Sc8C3NS3 [R-3m]; r2SCAN; interband ε2 (0.5 eV): 25; interband ε2 (0.75 eV): 9.8; interband ε2 (1 eV): 5.2; interband ε2 (1.25 eV): 3.1; interband ε2 (1.5 eV): 3.7; interband ε2 (2 eV): 6.5
orthorhombic Pd₂BaGe [Cmcm]; r2SCAN; interband ε2 (0.5 eV): 31; interband ε2 (0.75 eV): 19; interband ε2 (1 eV): 20; interband ε2 (1.25 eV): 20; interband ε2 (1.5 eV): 13; interband ε2 (2 eV): 11
monoclinic Zn₃Pd₂Mg₂ [C2/m]; r2SCAN; interband ε2 (3 eV): 11; interband ε2 (5 eV): 5.1
Pt4GaBi5 [C2/m]; r2SCAN; interband ε2 (3 eV): 13; interband ε2 (5 eV): 8.0